Relaxed structures from a DFT study of Cl on an inner site of S in free-standing monolayer TiS3

They can include metastable forms and reference structures, such as a clean host or a free molecule. Learned potentials proposed many of the starting structures, and made any amorphous part.

A slab (ClS143Ti48, net moment 1 μB), relaxed in rev-vdW-DF2:
192
Lattice="20.3789 0 0 0 19.9702 0 0 0 22" pbc="T T F"
S 16.975 3.517 8.149
S 0.002 1.459 8.199
S 3.407 1.456 8.154
S 6.794 1.458 8.161
S 10.19 1.458 8.16
S 13.586 1.458 8.16
S 16.973 1.456 8.152
S 0.002 3.516 8.199
S 3.407 3.516 8.154
S 6.794 3.516 8.162
S 10.19 3.516 8.16
S 13.587 3.516 8.158
S -0.001 6.459 8.153
S 3.399 6.455 8.159
S 6.794 6.452 8.159
S 10.189 6.451 8.16
S 13.584 6.453 8.159
S 16.979 6.455 8.16
S 0.001 8.515 8.158
S 3.399 8.512 8.153
S 6.795 8.509 8.156
S 10.189 8.508 8.158
S 13.583 8.509 8.156
S 16.981 8.511 8.152
S -0.001 11.445 8.154
S 3.398 11.445 8.155
S 6.795 11.444 8.156
S 10.189 11.445 8.157
S 13.584 11.445 8.156
S 16.98 11.444 8.156
S 0 13.501 8.155
S 3.398 13.501 8.156
S 6.795 13.501 8.157
S 10.189 13.501 8.157
S 13.584 13.501 8.157
S 16.98 13.501 8.155
S -0.001 16.432 8.158
S 3.398 16.434 8.153
S 6.796 16.436 8.157
S 10.19 16.437 8.159
S 13.584 16.436 8.158
S 16.979 16.434 8.155
S 0.003 18.488 8.155
S 3.402 18.49 8.16
S 6.796 18.493 8.16
S 10.191 18.494 8.16
S 13.586 18.493 8.159
S 16.981 18.49 8.16
Ti 1.761 2.487 9.637
Ti 18.618 2.487 9.636
Ti 5.117 2.487 9.668
Ti 8.497 2.487 9.663
Ti 11.883 2.487 9.661
Ti 15.263 2.488 9.665
Ti 1.702 7.488 9.654
Ti 5.1 7.484 9.658
Ti 8.493 7.481 9.66
Ti 11.886 7.481 9.66
Ti 15.279 7.485 9.658
Ti 18.676 7.489 9.654
Ti 1.7 12.473 9.654
Ti 5.098 12.473 9.656
Ti 8.492 12.473 9.658
Ti 11.886 12.473 9.658
Ti 15.281 12.473 9.656
Ti 18.679 12.473 9.654
Ti 1.704 17.457 9.655
Ti 5.101 17.46 9.659
Ti 8.494 17.464 9.661
Ti 11.886 17.465 9.661
Ti 15.279 17.461 9.659
Ti 18.676 17.458 9.655
S 1.7 4.991 10.556
S 5.095 4.982 10.555
S 8.491 4.982 10.556
S 11.888 4.982 10.555
S 15.283 4.983 10.554
S 18.679 4.992 10.555
S 1.698 9.98 10.551
S 5.096 9.977 10.551
S 8.492 9.976 10.553
S 11.887 9.976 10.553
S 15.282 9.978 10.551
S 18.68 9.98 10.551
S 1.699 14.965 10.552
S 5.097 14.967 10.552
S 8.492 14.969 10.553
S 11.887 14.969 10.554
S 15.282 14.968 10.552
S 18.68 14.965 10.552
S 1.701 19.952 10.557
S 5.096 19.962 10.556
S 8.491 19.963 10.557
S 11.888 19.963 10.556
S 15.283 19.963 10.555
S 18.679 19.952 10.556
S 3.38 2.487 11.445
S 6.788 2.487 11.448
S 10.191 2.487 11.445
S 13.594 2.487 11.446
S 17.001 2.488 11.443
S 0 7.497 11.434
S 3.398 7.486 11.434
S 6.794 7.48 11.438
S 10.19 7.479 11.439
S 13.585 7.48 11.438
S 16.98 7.486 11.434
S 0 12.473 11.432
S 3.397 12.472 11.433
S 6.794 12.472 11.436
S 10.189 12.473 11.437
S 13.585 12.473 11.436
S 16.981 12.473 11.433
S 0.001 17.448 11.436
S 3.4 17.459 11.435
S 6.794 17.465 11.439
S 10.19 17.466 11.44
S 13.586 17.465 11.439
S 16.981 17.459 11.436
Cl 0.001 2.49 11.451
Ti 3.407 4.999 12.334
Ti 6.798 4.985 12.336
Ti 10.19 4.983 12.336
Ti 13.581 4.984 12.335
Ti 16.972 4.998 12.332
Ti 0 5.079 12.33
Ti -0.001 9.988 12.33
Ti 3.4 9.982 12.328
Ti 6.795 9.977 12.33
Ti 10.189 9.976 12.331
Ti 13.583 9.977 12.33
Ti 16.978 9.982 12.329
Ti 0 14.957 12.33
Ti 3.4 14.963 12.329
Ti 6.795 14.967 12.331
Ti 10.19 14.968 12.332
Ti 13.584 14.968 12.331
Ti 16.979 14.963 12.329
Ti 0.001 19.866 12.332
Ti 3.408 19.944 12.335
Ti 16.973 19.947 12.334
Ti 6.799 19.959 12.338
Ti 10.191 19.962 12.336
Ti 13.582 19.961 12.336
S 1.685 0.992 13.822
S 5.088 1.014 13.837
S 8.491 1.019 13.839
S 11.89 1.019 13.839
S 15.293 1.016 13.837
S 18.701 0.992 13.824
S 1.68 3.983 13.823
S 5.087 3.96 13.838
S 8.489 3.956 13.839
S 11.889 3.956 13.838
S 15.291 3.959 13.835
S 18.698 3.982 13.821
S 1.714 6.037 13.848
S 5.103 6.017 13.837
S 8.494 6.013 13.836
S 11.887 6.013 13.835
S 15.278 6.016 13.837
S 18.666 6.036 13.848
S 8.49 8.948 13.832
S 11.887 8.949 13.832
S 15.285 8.95 13.829
S 1.696 8.956 13.827
S 5.093 8.95 13.829
S 18.681 8.956 13.828
S 1.701 11.011 13.831
S 5.096 11.007 13.831
S 8.491 11.005 13.832
S 11.887 11.005 13.832
S 15.282 11.006 13.832
S 18.678 11.011 13.832
S 1.7 13.933 13.832
S 5.096 13.938 13.832
S 8.492 13.939 13.833
S 11.887 13.94 13.832
S 15.282 13.937 13.831
S 18.678 13.933 13.831
S 1.697 15.989 13.828
S 5.093 15.994 13.83
S 8.491 15.996 13.832
S 11.888 15.996 13.833
S 15.286 15.994 13.832
S 18.682 15.988 13.829
S 5.101 18.927 13.839
S 8.494 18.932 13.837
S 11.887 18.932 13.836
S 15.277 18.929 13.836
S 18.665 18.908 13.848
S 1.71 18.908 13.851
